Calculated properties

The reaction MoO2Cl2 → MoOCl2* + O* at a full inhibitor layer of 3-hexyne (bound by hexyne → C6H9* + ½ H2; 3.2 per nm²), less one molecule per cell, on clean (0001) facet of Ru (1.57 nm² surface unit cell, gas-phase pressure of 10 Pa) was studied in transition-state theory on r2SCAN+rVV10 (remark: not checked against measurements; from a constrained structure, not a true saddle; the product can fall back, so it assumes a further step that takes 1 s; with estimated vibrations), where its base-10 logarithm of the per-site net rate in s⁻¹ at 250 °C, assuming no competing reactions equals 0.7, its base-10 logarithm of the per-site net rate in s⁻¹ at 400 °C, assuming no competing reactions equals -2.5 and its base-10 logarithm of the per-site net rate in s⁻¹ at 550 °C, assuming no competing reactions equals -4.5.
Mo in an interstitial position in wurtzite beryllium oxide (space group P63mc) was studied in r2SCAN, where its Bader charge of the Mo atom in charge state +3 equals 1.78 e, its Bader charge of the Mo atom in charge state +2 equals 1.19 e, its Bader charge of the Mo atom in charge state +1 equals 0.56 e, its Bader charge of the Mo atom in charge state 0 equals -0.09 e and its Bader charge of the Mo atom in charge state -4 equals -2.80 e.
Within r2SCAN, an O atom (bonded to 3 In; to 4 In without the defect; 2.37 Å from the defect) at an O vacancy holding one H (charge +1; as H on metal; the missing O was bonded to 2 In and 1 Zn; nearest metals In at 1.9 Å, Zn at 2.3 Å, In at 2.6 Å, Ga at 2.9 Å and Ga at 3.3 Å) in non-crystalline In–Ga–Zn oxide with [In]:[Ga]:[Zn] = 3:2:1 (remark: such values missed their lab check; a learned potential made the glass; includes a lasting rearrangement of the glass) is found to have an electric quadrupole coupling constant C_Q of the O-17 nucleus of 4.41 MHz and an asymmetry η_Q of the quadrupole coupling tensor of 0.14.
The etch step *Hf + *OH + HCl(g) → *Hf-Cl + H2O(g) (HCl turning OH into H2O) on aminated monoclinic-phase HfO2(001) whose surface holds 3.8 bridging NH2 and 3.8 bridging OH per nm² (surface unit cell of 1.06 nm²) was studied in RPBE//r2SCAN+rVV10 (remark: not checked against measurements; the surface is metastable, as it has a lower form), where its adsorption energy before reaction (negative if bound) equals 0.11 eV and its ΔE (separated reactants → separated products, best site) equals 0.76 eV.
the reaction IrFCl(g) + e⁻ → IrF⁺(g) + Cl⁻(g) + e⁻ was studied in PBE0-D3(BJ)//ωB97X-D3(BJ) (remark: not checked against measurements), where its 0 K thermochemical limit for the reaction equals 9.97 eV.
Within transition-state theory on rev-vdW-DF2//r2SCAN+rVV10, the reaction [C2H2N3]* + Ru(tmm)(CO)3 → [C2H2N3]Ru(tmm)(CO)2* + CO (Ru(tmm)(CO)3 = tricarbonyl(trimethylenemethane)ruthenium) at a full inhibitor layer of 1,2,4-triazole (bound by triazole → C2H2N3* + ½ H2; 5.6 per nm²), less one molecule per cell, on clean TiN (100) facet (1.78 nm² surface unit cell, gas-phase pressure of 10 Pa) (remark: not checked against measurements; its electronic state is in doubt; with estimated vibrations) is found to have a base-10 logarithm of the per-site net rate in s⁻¹ at 150 °C, assuming no competing reactions of -11.8, a base-10 logarithm of the per-site net rate in s⁻¹ at 250 °C, assuming no competing reactions of -10.0 and a base-10 logarithm of the per-site net rate in s⁻¹ at 350 °C, assuming no competing reactions of -8.7.
Within RPBE//rev-vdW-DF2, the reaction MoHO2Br* → MoO2Br* + H* on Mo(110) (remark: this method puts whole depositions too far uphill) is found to have a ΔE of reaction with adsorbates at infinite separation of -0.25 eV.
the reaction AlH(iPr-amd)* → AlH* + iPr-amd* on Co(0001) (iPr-amd: N,N'-diisopropylacetamidinate) was studied in optB88-vdW//rev-vdW-DF2 (remark: the same calculation in rev-vdW-DF2 missed its lab check), where its E_a from the adsorbed reactant equals 0.48 eV.
Within a collision-limit estimate on ωB97M(2)//PBE0-D3(BJ), the gas-phase reaction AuMe3(CNMe) → AuMe3 + CNMe (CNMe: methyl isocyanide) (remark: not checked against measurements) is found to have a maximum possible log10 k∞ at 200 °C, k∞ in s⁻¹ of 1.7, a maximum possible log10 k∞ at 300 °C, k∞ in s⁻¹ of 4.4 and a maximum possible log10 k∞ at 400 °C, k∞ in s⁻¹ of 6.4.
Within r2SCAN-D4//ωB97X-D3(BJ), the gas-phase ligand-exchange reaction MoCl5 + Si2H6 → MoHCl4 + SiH3SiH2Cl (remark: not checked against measurements) is found to have a heat of reaction ΔH at 298 K of -15.3 kJ/mol.
S on O's site in HfZrO4 (space group Pc) (an ordered alloy, in its lowest form at each charge) was studied in HSE06 (remark: the supercell may bias an open shell's anisotropy; not checked against measurements), where its strain derivative of the defect formation energy, dE_f/dε, for biaxial tension in the (001) plane, q = -1, E_F at the VBM equals -225 meV/% and its rate of change of formation energy with axial tensile strain, stress applied along [100] only, charge -1, electron chemical potential at the valence band maximum equals -44 meV/%.
B substituting for Si at an extrinsic stacking fault (ESF) on (111) in silicon (space group Fd-3m) (defect charge 0, associated carrier present (high-doping regime), vs. its site in the bulk) was studied in r2SCAN (VASP) (remark: not checked against measurements), where its E_seg (cubic stacking, 1.2 Å from the fault midplane) equals -0.039 eV, its E_seg (hexagonal stacking, 2.0 Å from the fault midplane) equals -0.007 eV, its E_seg (hexagonal stacking, 4.3 Å from the fault midplane) equals 0.004 eV, its E_seg (cubic stacking, 5.1 Å from the fault midplane) equals -0.027 eV and its E_seg (cubic stacking, 13.8 Å from the fault midplane) equals -0.001 eV.